DFT results

[r2SCAN+SOC] NbGe (001) (space group P2_13), thickness t = 12.7 Å: near-Fermi-level density of states (DOS, window half-width ≈ 0.2 eV) = 0.468 states/eV per atom
[DFT (r2SCAN)] PdTi, (100) surface slab, slab thickness of about 11 Å: near-Fermi-level density of states (DOS, window half-width ≈ 0.2 eV) = 1.209 states/eV per atom
[DFT (PBEsol)] CrMo2VN4 (11-20) (space group P-6m2), thickness t = 5.5 Å: near-Fermi-level density of states (DOS, window half-width ≈ 0.2 eV) = 0.754 states/eV per atom
[DFT (LDA)] Sn4CuCo (space group P4/mmm): near-Fermi-level density of states (DOS, window half-width ≈ 0.2 eV) = 0.459 states/eV per atom
[HSE12s] InAg2Sr2 (010) (space group C2/c), thickness t = 9.1 Å: near-Fermi-level density of states (DOS, window half-width ≈ 0.2 eV) = 0.547 states/eV per atom
[DFT (PBEsol)] YCu2Si2, (100) film, about 8 Å thick, with Au for the outermost Cu: near-Fermi-level density of states (DOS, window half-width ≈ 0.2 eV) = 0.465 states/eV per atom
[DFT (r2SCAN)] MgCuP (space group P-62m): near-Fermi-level density of states (DOS, window half-width ≈ 0.2 eV) = 0.013 states/eV per atom
[r2SCAN+SOC] Sn3Si6C (space group Imm2): near-Fermi-level density of states (DOS, window half-width ≈ 0.2 eV) = 0.118 states/eV per atom